First-principles data

Compound & Method & Remark & Minimum adsorbate–surface Zn–Rh distance [Å] & Minimum adsorbate–surface Cl–Rh distance [Å] & Zn–Cl bond distance in the adsorbate [Å] \\
\hline
ZnCl$_2$ on Rh(111) & rev-vdW-DF2 & some starts fell apart, so it may be short-lived & 2.53 & 2.49 & 2.28 \\